Calculations on rhombohedral Co6 Ga3 Ge1 Mn6 (11-20) [R-3m] with DFT-r2SCAN yield a work function Φ of 4.57 eV.
Calculations on tetragonal Ca1 Fe1 Ge2 Mn1 (103) [P4/nmm] with DFT-r2SCAN yield a work function Φ of 4.06 eV.
Calculations on the (112) surface of NbRh [P4/mmm] with DFT-r2SCAN yield a work function Φ of 3.86 eV.
With DFT-r2SCAN, we obtain for C15b Laves phase CaMgNi4 (110) a work function Φ of 3.55 eV.
With DFT-r2SCAN, we obtain for hexagonal Al3 Ni1 Y10 (11-20) [P63/mmc] a work function Φ of 3.54 eV.
Calculations on monoclinic N3 Sc4 Si1 (511) [C2/m] with DFT-r2SCAN yield a work function Φ of 2.65 eV.
Calculations on tetragonal Al1 Co4 Mn3 (102) [I4/mmm] with DFT-r2SCAN yield a work function Φ of 4.01 eV.
With DFT-r2SCAN, we obtain for orthorhombic As1 H1 Ti2 (130) [Cmcm] a work function Φ of 3.89 eV.
Calculations on cubic C1 Cu3 Zr3 (110) [Fd-3m] with DFT-r2SCAN yield a work function Φ of 3.51 eV.
Calculations on the (211) surface of MnCuGa [Imma] with DFT-r2SCAN yield a work function Φ of 4.41 eV.
Calculations on triclinic Ta3 Ti2 W1 (21-1) [P-1] with DFT-r2SCAN yield a work function Φ of 4.71 eV.
Calculations on trigonal N4 O2 Ti9 (01-13) [P-3c1] with DFT-r2SCAN yield a work function Φ of 3.16 eV.
Calculations on monoclinic C3 Nb2 Zr2 (101) [C2/m] with DFT-r2SCAN yield a work function Φ of 3.64 eV.
Calculations on orthorhombic Al1 Ga2 Mn3 (151) [Cmmm] with DFT-r2SCAN yield a work function Φ of 4.43 eV.
With DFT-r2SCAN, we obtain for tetragonal Mn2 Pr1 Si2 (001) [I4/mmm] a work function Φ of 2.41 eV.
Calculations on orthorhombic Pt3 Ta1 (011) [Pmmn] with DFT-r2SCAN yield a work function Φ of 5.26 eV.